[HSE06+D3] C16H10HgN4S4 (space group C2): smallest first-neighbour distance of sulfur = 1.633 Å, longest S–X distance (X = first-shell neighbor) = 1.722 Å
[HSE06+D3] C20H8S2 (space group P21/c, monoclinic): smallest first-neighbour distance of sulfur = 1.758 Å, longest S–X distance (X = first-shell neighbor) = 1.758 Å
[HSE06+D3] Sn3SiS4Se4 (space group P2/m): smallest first-neighbour distance of sulfur = 2.303 Å, longest S–X distance (X = first-shell neighbor) = 2.567 Å
[r2SCAN meta-GGA] RbCr5S8 (space group C2/m): smallest first-neighbour distance of sulfur = 2.350 Å, longest S–X distance (X = first-shell neighbor) = 2.537 Å
[r2SCAN+D3(BJ)] C8H8Fe2N8O4S2 (space group P-1) (remark: doubtful: a label or description may not fit the structure that was computed): smallest first-neighbour distance of sulfur = 1.353 Å, longest S–X distance (X = first-shell neighbor) = 1.353 Å
[r2SCAN meta-GGA] PbCdSn4S6 (space group P2/m, monoclinic): smallest first-neighbour distance of sulfur = 2.739 Å, longest S–X distance (X = first-shell neighbor) = 3.107 Å